Simulation summary

We ran DD-RSH-CAM on MgSnSSe (space group #186) (fixed CdSnSSe cell) and found that its calculated energy band gap is 2.04 eV. We ran rev-vdW-DF2 on C (space group #139) and found that its density of electronic states g(E) within roughly 0.2 eV on either side of the Fermi level is 0.405 states/eV per atom and its Fermi velocity averaged over the Fermi surface is 7.774 10⁵ m/s. When Mg3Cd3S4Se2 (space group #156) ((0001) in-plane biaxial strain of +3%, no out-of-plane cell relaxation) is calculated with r2SCAN, the effective mass of electrons is 0.21 m0. When Fe4IrAl5 (space group P4/mmm) (+1.6% biaxial strain in the (001) plane) is calculated with PBEsol, the density of electronic states g(E) within roughly 0.2 eV on either side of the Fermi level is 0.905 states/eV per atom, the spin polarization P close to the Fermi level is -69.98 %, the highest spin magnetic moment among all atomic sites is 0.770 Bohr magnetons, the strain energy is 6.241 meV/atom and the average in-plane normal stress (+ tensile, − compressive) is 4.889 GPa.